Simulation summary

| formula | system | theory | remark | result |
|---|---|---|---|---|
| the reactant complex of the gas-phase ligand exchange SnH3(CH3) + AlH3 → SnH4 + AlH2(CH3) | singlet | ωB97X-D3(BJ) | - | entropy change from the isolated reactants at 298 K and 1 bar -116.7 J/(mol K); r_Sn–Al (extra reactant–reactant bond) 3.08 Å; Mayer bond index of the additional Sn–Al bond joining the two reactants 0.21; r_H–Al (extra reactant–reactant bond) 1.87 Å; Mayer bond index of the additional H–Al bond joining the two reactants 0.27; Hirshfeld group charge Q of the atoms originating from the first reactant 0.19 e |
| the product complex of the gas-phase protolysis NiCp(NO) + HI → NiI(NO) + CpH | singlet | ωB97X-D3(BJ) | spin-contaminated | entropy change from the isolated reactants at 298 K and 1 bar -104.9 J/(mol K); Hirshfeld group charge Q of the atoms originating from the first reactant 0.27 e; absolute net spin population of the first-reactant fragment 0.04 |
| reactant complex of the gas-phase abstraction Ru(cod)(CO)3 + O → Ru(cyclo[CH2CH2CHCHCH2CHCHCH])(CO)3 + OH | triplet; cod: 1,5-cyclooctadiene | ωB97X-D3(BJ) | - | entropy change from the isolated reactants at 298 K and 1 bar -98.1 J/(mol K); r_Ru–O (extra reactant–reactant bond) 1.94 Å; Mayer bond index of the additional Ru–O bond joining the two reactants 0.96; Hirshfeld group charge Q of the atoms originating from the first reactant 0.35 e; sum of atomic spin populations over the first reactant 1.09 |
| initial complex formed between Ta(CH3)2(OH)Cl2 and H2O in the gas phase before protolytic cleavage to Ta(CH3)(OH)2Cl2 and CH4 | spin multiplicity 1 | ωB97X-D3(BJ) | - | entropy change from the isolated reactants at 298 K and 1 bar -144.6 J/(mol K); Hirshfeld group charge Q of the atoms originating from the first reactant -0.18 e |
| initial complex formed between Zr(OH)3Cl and H2O in the gas phase before protolytic cleavage to Zr(OH)4 and HCl | spin multiplicity 1 | ωB97X-D3(BJ) | - | entropy change from the isolated reactants at 298 K and 1 bar -145.4 J/(mol K); Hirshfeld group charge Q of the atoms originating from the first reactant -0.17 e |
| reactant complex of the gas-phase ligand exchange Ir(cod)Cp + AlH3 → IrH(cod) + AlH2Cp | singlet; cod: 1,5-cyclooctadiene | ωB97X-D3(BJ) | - | entropy change from the isolated reactants at 298 K and 1 bar -167.8 J/(mol K); r_Ir–Al (extra reactant–reactant bond) 2.74 Å; Mayer bond index of the additional Ir–Al bond joining the two reactants 0.37; Hirshfeld group charge Q of the atoms originating from the first reactant 0.39 e |
| prereactive complex of the gas-phase abstraction Sb(N(CH3)2)3 + OH → Sb(CH3NCH2)(N(CH3)2)2 + H2O | in the doublet electronic state | ωB97X-D3(BJ) | - | entropy change from the isolated reactants at 298 K and 1 bar -109.1 J/(mol K); r_Sb–O (extra reactant–reactant bond) 2.00 Å; Mayer bond index of the additional Sb–O bond joining the two reactants 0.92; Hirshfeld group charge Q of the atoms originating from the first reactant 0.24 e; sum of atomic spin populations over the first reactant 1.00 |
| initial complex formed between Ga(CH3O)(CH3)2 and CH3OH in the gas phase before protolytic cleavage to Ga(CH3O)2(CH3) and CH4 | spin multiplicity 1 | ωB97X-D3(BJ) | - | entropy change from the isolated reactants at 298 K and 1 bar -157.4 J/(mol K); Hirshfeld group charge Q of the atoms originating from the first reactant -0.16 e |